the aqueous cleavage of the Si-N bond of Si(NHSiH3)2(OH)-NHSiH3 (a cluster model of silicon nitride) by HF with H3PO4, 3 further explicit waters, etchant at 1 mol/L, its parts already together, a second alternative to the lowest path found, associative path
functional: r2SCAN-D4/SMD//B3LYP-D4
remark: this method missed its lab check; ωB97M-V's Si-N barriers are far below those from measured etch rates
maximum Gibbs energy rise from the reactants or any minimum to a later transition state at 25 °C: 42.7 kJ mol⁻¹

potassium interstitial in amorphous Al3O3N, charge +1 e, most stable site in each amorphous cell, cell-averaged
functional: r2SCAN
remark: this method missed its lab check; a learned potential made the glass
distance from K to its nearest neighbor: 2.48 Å

CuAl (No. 12), stoichiometric composition, β = 125°
functional: r2SCAN + transition-state theory with r2SCAN vibrations
remark: this method missed its lab check on diffusion in compounds; leaves out a mechanism that could be faster; a lower path may exist
activation energy for net-transport (not tracer) diffusion of Cu along the b axis at 300 °C: 1.90 eV
log10 D_Cu (cm²/s) at 100 °C, ∥ b, net transport, not tracer: -26.6
log10 D_Cu (cm²/s) at 300 °C, ∥ b, net transport, not tracer: -17.7
log10 D_Cu (cm²/s) at 400 °C, ∥ b, net transport, not tracer: -15.2
D0,b(Cu), net-transport diffusion coefficient, not tracer: 0.1 cm²/s
ΔV* for Cu diffusion ∥ b (net transport, not tracer): 0.38 atomic volumes

SiCl3CH2CHCH2 adsorbed on Co/Si-terminated CoSi(100)
functional: rev-vdW-DF2
remark: an adsorbed state has a lower form, perhaps behind a barrier
minimum bond length from adsorbed-species carbon to surface cobalt: 2.04 Å
minimum bond length from adsorbed-species chlorine to surface cobalt: 2.39 Å
maximum C-C bond length within the adsorbate: 1.53 Å
C–Si bond distance in the adsorbate: 1.88 Å
longest intra-adsorbate Si-Cl bond length: 2.10 Å

[Fe(CN)3(H2O)3]− in water, octahedral, quintet, ligand bound by 3 C; ligand, in any protonation state: cyanide
functional: B3LYP-D4/C-PCM with 12 explicit outer waters
remark: a species may have a lower form
average Fe–C(ligand) bond length: 2.185 Å
mean iron–oxygen distance for inner-sphere water ligands: 2.247 Å
number of solute–H···OH₂ hydrogen bonds to the outer waters: 6
nHB accepted from outer-shell waters: 5

monoclinic HfO2 (P21/c), vacancy of Hf, in its lowest form at each charge
functional: HSE06
remark: a doubtful state; not checked against measurements
change in formation energy per unit tensile biaxial strain in the (001) plane for charge state -4 with the Fermi level at the valence band maximum: -297 meV/%
dE_f/dε (uniaxial stress ∥ [100], tensile ε > 0, q = -4, EF = E_VBM): -201 meV/%

Na on Ru's site in amorphous Ru50Ta50, mean over sites
functional: RPBE on r2SCAN geometries
remark: the same calculation in r2SCAN missed its lab check; a learned potential made the glass; only 1 site gave a value; sites were chosen for an easy hop of the host's atom
vacancy-assisted diffusion activation energy measured from the Ru self-diffusion value (difference of migration barriers, less the binding to the vacancy): -1.21 eV

C vacancy near the SiO2-covered polar faces of 4H-SiC, 3.8 Å inside 4H-SiC from interface 1, SiO2/4H-SiC on the (0001) Si face
functional: TASK
remark: one site in one model; the same calculation in HSE06 missed its lab check
(+2/+1) charge transition level above the VBM of 4H-SiC: 1.14 eV
(+1/0) charge transition level above the VBM of 4H-SiC: 1.41 eV
(0/-1) charge transition level above the VBM of 4H-SiC: 2.24 eV
(-1/-2) charge transition level above the VBM of 4H-SiC: 2.26 eV

a-InGaZnO (In:Ga:Zn = 3:1:2), O atom (neighbours Zn at 1.92 Å (which has 5 O), In at 2.07 Å (5 O), In at 2.10 Å (6 O)), melt-quench model no. 1, without defects, 1 eV smearing, energy calibration from the experimental ZnO peak position
functional: LAK with a full core hole on r2SCAN geometries
remark: not checked against measurements; a learned potential made the glass
O K-edge σ_abs at peak 1 of 4: 0.73 Mb
σ_peak (O K-edge, 2nd of 4 peaks): 0.81 Mb
O K-edge NEXAFS cross section at the 3rd of 4 maxima: 0.39 Mb
maximum cross-section of the 4th of 4 peaks in the O K-edge absorption spectrum: 0.49 Mb

hydroxylated MgO(111) surface with 13.1 bridging OH groups per nm², Al atom (bonded to 3 Cl, and to 3 O of the surface) of intact adsorbed AlCl3, 1.09 nm⁻² coverage
functional: r2SCAN ΔSCF on r2SCAN+rVV10 geometries
remark: its lab check passed, but had no case like this; its calibration, in a metal, may not carry over
EB(Al 2p3/2) (adsorbate-free surface E_vac = 0, calibrated to one experimental line): 77.27 eV

(101) surface of α-cristobalite SiO2 with a single-silanol density of 4.9 nm⁻², C atom (in C6H17HfN2O2; bonded to 3 H and C; one of 2 alike) of the adsorbed product of the step O-Hf(NEtMe)3* + H2O2 → O-Hf(NEtMe)2(OOH)* + HNEtMe (earlier: Hf(NEtMe)4 binds at O-H and loses NEtMe as HNEtMe), 0.61 nm⁻² coverage
functional: PBEsol ΔSCF on r2SCAN+rVV10 geometries
remark: its lab check passed, but had no case like this; the product may have lower forms
EB(C 1s) (adsorbate-free surface E_vac = 0, calibrated to one experimental line): 289.73 eV

a-InGaZnO (In:Ga:Zn = 5:1:3), O atom (bonded to 3 In and 1 Zn; 3.58 Å from the defect) at interstitial H (charge +1; as a hydroxyl; nearest metals Zn at 2.2 Å, Ga at 2.5 Å, In at 2.7 Å, In at 2.7 Å and In at 2.7 Å)
functional: r2SCAN
remark: not checked against measurements; a learned potential made the glass; the structure isn't a minimum in HSE06; without the cell's charged background, about 0.2 eV higher per unit of positive charge; with the core hole its sign may differ
initial-state ΔBE(O 1s) vs. the O mean in the defect-free film: 0.46 eV
initial-state contribution to the O 1s binding energy shift, referenced to the same atom with no defect present: 0.34 eV

gaseous SiCl(NH2), name: amidochlorosilicon
functional: ωB97X-D3(BJ)
Hirshfeld partial charge on silicon: 0.23 e
Hirshfeld partial charge on chlorine: -0.18 e
q_Hirshfeld(NH2 ligand): -0.05 e

gas-phase dissociation TiF4(OMe2)⁻ → TiF3(OMe2)⁻ (as loosely held pieces) + F
functional: ωB97M-V//ωB97X-D3(BJ)
remark: not checked against measurements; a ground state's spin is unsure
dissociation energy (T = 0 K): 6.29 eV

Cl-terminated Ge dangling bond (Ge2O≡Ge-Cl) near the Al2O3/Ge(001) interface, top interface Al2O3/Ge(001), no. 1, 0.8 Å on the Ge side
functional: HISS
remark: one site in one model; shallow levels aren't counted; a lower structure may be missing
defect charge stable across the Ge bandgap: 0.00 e

MnCl + O⁺ + 2e⁻ channel in the electron ionization of gas-phase MnOCl
functional: CCSD(T)//ωB97X-D3(BJ)
remark: not checked against measurements
0 K thermochemical threshold energy: 17.46 eV

gas-phase reaction of Te(OH) with a free electron to produce Te and the OH⁻ anion
functional: r2SCAN-D4//ωB97X-D3(BJ)
remark: not checked against measurements
0 K thermochemical threshold energy: 0.99 eV

TiN (No. 225), Au-on-Ti substitution, chemical potentials bounded by the elemental phases or spontaneous vacancy formation, competing compounds not considered
functional: RPBE on r2SCAN geometries
remark: not checked against measurements
E_sol(Au), Ti-rich, μ_Au = E_bulk(Au): 6.94 eV
E_sol(Au), N-rich, μ_Au = E_bulk(Au): 5.18 eV

a-InGaZnO4 obtained at a quenching rate of 3 K ps⁻¹, In atom (bonded to 5 O; 2.60 Å from the defect) at interstitial H (charge +1; as a hydroxyl; nearest metals Ga at 2.4 Å, In at 2.6 Å, Zn at 2.7 Å, Zn at 2.7 Å and Ga at 2.9 Å)
functional: r2SCAN
remark: not checked against measurements; a learned potential made the glass; without the cell's charged background, about 0.2 eV higher per unit of positive charge; with the core hole its sign may differ
initial-state ΔBE(In 1s) vs. the In mean in the defect-free film: 0.27 eV
initial-state contribution to the In 1s binding energy shift, referenced to the same atom with no defect present: 0.12 eV

breaking of the Si–Cl bond in SiCl(OH)2-Cl by aqueous HF2⁻, 1 M etchant, 3 more waters treated explicitly, associative channel
functional: LC-ωPBE-D3(BJ)/SMD//B3LYP-D4
remark: this method missed its lab check
relative Gibbs energy of the pre-reactive complex (25 °C, separated reactants as zero): 4.6 kJ mol⁻¹
activation free energy from the separated reactants to the first transition state (Si–F bond formation) at 25 °C: 40.0 kJ mol⁻¹
ΔG(INT) vs. separated reactants (adduct, 25 °C): -7.4 kJ mol⁻¹
G_rel(TS2) at 25 °C (Si–Cl bond rupture, isolated reactants = 0): -0.4 kJ mol⁻¹
ΔG of the product complex vs. separated reactants (25 °C): -54.2 kJ mol⁻¹

gas-phase dissociation SH(OEt) → SH + OEt
functional: r2SCAN-D4//ωB97X-D3(BJ)
remark: not checked against measurements; a structure keeps a stray imaginary mode
BDE(0 K): 2.30 eV

In single atom on defective free-standing graphene with one C vacancy
functional: rev-vdW-DF2 on r2SCAN+rVV10 geometries
remark: the same calculation in r2SCAN+rVV10 missed its lab check
adsorption energy at the most stable site, relative to the isolated atom (positive = bound): 2.71 eV
relative energy of the permeation transition state (reference: isolated atom): 1.62 eV
ΔE_min (ref. adatom on pristine sheet): -1.77 eV
energy at the through-sheet saddle point with respect to an adatom on the defect-free sheet: 2.56 eV

near-interfacial V_O in an amorphous HfO2/InGaZn4O7 bilayer, both layers amorphous, 1.0 Å into the amorphous HfO2 from interface 1, total charge 0, reaction: the O vacancy + H2 → 2 H on its cations
functional: r2SCAN+rVV10 + transition-state theory with a kT/h prefactor
remark: one path at one site in one model; not checked against measurements
log10 of the ZPE-corrected reverse rate constant in s⁻¹ at 125 °C: -6.4
log10 of the ZPE-corrected reverse rate constant in s⁻¹ at 400 °C: 1.7

gaseous tetrakis(ethylmethylamido)hafnium (Hf(NEtMe)4), C atom (bonded to 3 H and C; one of 4 alike), isolated, in vacuum
functional: HSE06 ΔSCF on r2SCAN+rVV10 geometries
remark: its lab check passed, but lacked some of these elements
vacuum-referenced C 1s core-level binding energy calibrated against one experimental peak: 290.11 eV
C 1s core-level shift with respect to C bound to 4 H atoms in gaseous CH4: -0.73 eV

electron-impact dissociative attachment of SbH2(SH) gas forming SbH(SH) and H⁻
functional: B2GP-PLYP-D3(BJ)//ωB97X-D3(BJ)
remark: not checked against measurements
0 K thermochemical threshold energy: 2.06 eV

decomposition of adsorbed cyclic CH(SiI3)CHCHCHCH to adsorbed cyclopentadienyl and adsorbed SiI3 on the silicon-terminated (011) surface of PtSi (axes ordered b < a < c)
functional: r2SCAN+rVV10//rev-vdW-DF2
remark: not checked against measurements; a pose with a barely broken bond is lower
ΔEr (each adsorbed species calculated separately): -0.23 eV

hexagonal GaN, B–O complex (B_Ga–O_N), charge +1, atom: O with 3 Ga at 1.92 to 1.93 Å, part of the defect
functional: r2SCAN
ground-state partial charge on oxygen from Bader analysis: -1.30 e

the gas-phase silylation MoO2I2 + SiH4 → MoO2(SiH3)I + HI
functional: transition-state theory with Eckart tunneling on ωB97M-V//ωB97X-D3(BJ)
remark: not checked against measurements
common logarithm of the high-pressure limiting rate coefficient in cm³ molecule⁻¹ s⁻¹ at 100 °C: -35.0
common logarithm of the high-pressure limiting rate coefficient in cm³ molecule⁻¹ s⁻¹ at 200 °C: -30.2
common logarithm of the high-pressure limiting rate coefficient in cm³ molecule⁻¹ s⁻¹ at 300 °C: -27.1
common logarithm of the high-pressure limiting rate coefficient in cm³ molecule⁻¹ s⁻¹ at 400 °C: -24.9

gaseous CrCl3, name: chromium trichloride
functional: ωB97X-D3(BJ)
zero-point vibrational energy: 0.105 eV

beta-Si3N4, C–C complex (C_N–C_Si), charge 0, spin 1/2, on the N site with 3 Si at a mean 1.73 Å, about Cs symmetry, nucleus: N with 1 C at 1.53 Å and 2 Si at 1.77 Å, 2.51 Å from the atom with the most spin, mean of 2 alike
functional: r2SCAN on HSE06 geometries
Voronoi atomic spin population ρ: 0.030 electrons

non-crystalline Ga2O3, O atom (of a hydroxyl; neighbours Ga at 1.90 Å (which has 5 O), Ga at 2.01 Å (6 O); H at 0.969 Å; 0.97 Å from the defect) at interstitial H (charge +1; as a hydroxyl; nearest metals Ga at 2.3 Å, Ga at 2.6 Å, Ga at 2.7 Å, Ga at 2.8 Å and Ga at 2.9 Å), spectrum broadened by 1 eV, photon energies calibrated using the experimental ZnO peak
functional: LAK with a full core hole on r2SCAN geometries
remark: not checked against measurements; a learned potential made the glass; includes a lasting rearrangement of the glass
O K-edge σ_abs at peak 1 of 2: 1.39 Mb
σ_peak (O K-edge, 2nd of 2 peaks): 0.74 Mb

reaction H2O* + O* → 2 OH* on Mo/Si-terminated tetragonal MoSi2(110)
functional: RPBE//rev-vdW-DF2
remark: a lower minimum lies just before the saddle
energy barrier measured from the isolated adsorbed reactants: 0.34 eV